First-principles data

compound & space group & theory & remark & result \\
\hline
ordered ZnSiSb0.5As1.5 & C2, no. 5 & HSE06 hybrid DFT & - & calculated E_gap 1.39 eV \\
GaAl2B2N5 & Imm2 & DFT-LDA & doubtful: it includes the strain energy of another functional's geometry & ΔH_f -1.19 eV/atom \\
Al2H5F & C2, no. 5 & r2SCAN meta-GGA & - & G_Hill 48.44 GPa; E_VRH 101.7 GPa; highest Gamma-point phonon wavenumber of the calculated cell 2066 cm⁻¹; AlH3–AlF3 mixing energy (R-3c endmembers as reference) 23.74 meV per atom; Poisson's ratio (Voigt–Reuss–Hill average) 0.049; isotropic aggregate V_P 7.483 km/s \\
La-Ag-In compound LaAg4In & Cmmm, no. 65 & r2SCAN meta-GGA & - & mass density 8.644 g/cm3; average nearest-neighbour interatomic distance 2.909 Å; a 5.644 Å; unit cell dimension b 9.873 Å; unit-cell edge length c 4.724 Å; mean radius of the first coordination shell around the silver site 2.963 Å \\